crystal, symmetry, system, theory, result
InN8Sc6Y, C2/m, under 9 GPa, PBE, first-shell Sc bond distance (max.) 2.296 angstrom; volumetric strain -4.307 %
InN3Sc2, Immm, under 4 GPa, PBE, first-shell Sc bond distance (max.) 2.280 angstrom; volumetric strain -2.055 %
Al2GaN4Sc, Cm, -3% strain applied along the [010] axis, PBEsol, first-shell Sc bond distance (max.) 2.082 angstrom; mean lateral strain ε_lat 0.807 %
Ge4ScTa, F222, -, PBE, first-shell Sc bond distance (max.) 2.994 angstrom